Calculated properties

- GaAs(1 1 0) surface, film thickness 6.0 Å: HSE06 calculated electronic band gap 0.79 eV [experimental value: bulk GaAs (sphalerite, F-43m): band gap = 1.43 eV (at Γ)]
- tetragonal CsFe$_2$SiAs(1 0 0) surface [I4mm, #107], film thickness 3.7 Å: PBEsol density of states within about 0.2 eV of the Fermi energy 1.052 states/eV per atom, near-E$_F$ spin polarization -19.98 %, largest single-site spin moment (m$_{max}$) 2.200 μ_B